Simulation summary

compound	symmetry	method	DOS at the Fermi level [per eV per atom]
Ga$_4$InIrLa	P4/mmm, no. 123	r²SCAN	0.30
Cu$_2$GaTi$_3$	P4/mmm, no. 123	r²SCAN	0.60
Ba2Ni4CuSi4	C2/m	r²SCAN	0.60
MnAl (manganese aluminum)	Pmma, no. 51	r²SCAN	0.40
Lu3PtAl3Si2	P-62m	r²SCAN	0.35
In$_7$Sn$_3$	C2/m, no. 12	r²SCAN	0.41
Ho$_2$Re$_3$Si$_5$	P4/mnc, no. 128	r²SCAN	0.36
Ir$_2$RuY$_4$	R$\bar{3}$m, no. 166	r²SCAN	0.46
Au$_2$CaHf	P4/mmm, no. 123	r²SCAN	0.58
Pt$_3$Sr$_2$	Immm, no. 71	r²SCAN	0.32
Al$_3$Pt$_4$SiY$_2$	P$\bar{4}$m2, no. 115	r²SCAN	0.33
Pt2ZnAl2	P-3m1	r²SCAN	0.29
Hf$_2$PdSi$_2$	P4/mbm, no. 127	r²SCAN	0.35
CuLaRhSn$_2$	P4/nmm, no. 129	r²SCAN	0.49
Y6P3SeS2	C2/m	r²SCAN	0.32
AlHf$_2$Sn	P2$_1$/m, no. 11	r²SCAN	0.44